- TlPaF6 (space group R-3m, No. 166): DFT-r2SCAN shortest Pa–F bond length 2.10 angstrom, shortest Tl–F bond length 2.93 angstrom
- LiAuSb (space group F-43m): DFT-r2SCAN mean interband ε″ (800–2500 nm) 9.9
- Sn5As4P (space group I4/mmm, No. 139): DFT-r2SCAN bare plasma frequency ω_pl 8.42 eV, rms Fermi velocity ⟨v_F²⟩^(1/2) 14.3 ×10⁵ m/s, ρ_0λ product 10.1 ×10⁻¹⁶ Ω m², minimum plasma frequency 7.81 eV, largest principal value of ω_p 8.70 eV, ρλ product along the best axis 9.51 ×10⁻¹⁶ Ω m²
- CeY2Pb7 (space group Cmmm, No. 65): DFT-r2SCAN Ce 5d partial density of states at the Fermi level per eV per Ce atom 0.36, Ce 4f partial density of states at the Fermi level per eV per Ce atom 0.89, Y 4d partial density of states at the Fermi level per eV per Y atom 0.60, Pb 6s partial density of states at the Fermi level per eV per Pb atom 0.054, Pb 6p partial density of states at the Fermi level per eV per Pb atom 0.37
- K3PbCd2F9 (space group P-3m1): DFT-HSE06 theoretical band gap 4.7 eV
- SrLaPt2 (space group P21/m, No. 11): DFT-r2SCAN Re ε_r at 633 nm wavelength 8.1, imaginary permittivity ε″ at 633 nm 15
- Ge2SbS3 (space group P21/m, No. 11): r²SCAN+rVV10 number of 3p electrons per sulfur atom in filled states 4.4, normalized first moment of the occupied S 3p projected density of states about E_F -3.60 eV
- CaSc2PaS6 (space group R3, No. 146): DFT-r2SCAN splitting between the top valence band and the next same-spin band 1.89 eV, splitting between the highest spin-up and highest spin-down valence states 1.88 eV